Calculated properties

| Formula | Method | Remark | Result |
|---|---|---|---|
| P-3m1 CaMg2N2(0001) on P63/mmc BN(0001) | r2SCAN+rVV10 with HSE06 band edges | - | VBM of CaMg2N2 relative to BN 3.85 eV; CBM of CaMg2N2 relative to BN 1.64 eV |
| BiAlO3(11-20)/ZnTe(110) junction | r2SCAN+rVV10 with HSE06 band edges | - | VBM of BiAlO3 relative to ZnTe -2.31 eV; CBM of BiAlO3 relative to ZnTe -0.660 eV |
| MgGeAs2(110)/tetragonal GeO2(100) junction | r2SCAN+rVV10 with HSE06 band edges | - | VBM of MgGeAs2 relative to GeO2 2.74 eV; CBM of MgGeAs2 relative to GeO2 0.500 eV |
| MgSe(100)/Ge(100) junction, coincidence cell 3 | r2SCAN+rVV10 with HSE06 band edges | - | VBM of MgSe relative to Ge -2.05 eV; CBM of MgSe relative to Ge -0.188 eV |
| NiF2(110)/Si(110) junction, coincidence cell 2 | r2SCAN+rVV10 with HSE06 band edges | - | VBM of NiF2 relative to Si -2.90 eV; CBM of NiF2 relative to Si 1.97 eV |
| FeBO3(10-14)/La2SiO5(10-1) junction | r2SCAN+rVV10 with HSE06 band edges | - | VBM of FeBO3 relative to La2SiO5 -0.00363 eV; CBM of FeBO3 relative to La2SiO5 -2.51 eV |
| TmN(100)/Si(100) junction | r2SCAN+rVV10 with HSE06 band edges | 4f levels left out | VBM of TmN relative to Si -0.828 eV; CBM of TmN relative to Si -1.01 eV |
| P212121 As2O5(101) on P21 Te2O5(10-1) | r2SCAN+rVV10 with HSE06 band edges | - | VBM of As2O5 relative to Te2O5 0.251 eV; CBM of As2O5 relative to Te2O5 0.705 eV |